Calculated properties

With PBEsol, we obtain for a BaVSn2F8(010) slab (#2) (11.0 Å film) a surface formation energy of 0.1 J/m^2. Calculations on the point defect C(N) (site 1 of 3) in ZrNb5N6 (#187) (1 in 24) with HSE06 (remark: doubtful: it includes the strain energy of another functional's geometry) yield a substitution energy E_sub of 1.5 eV.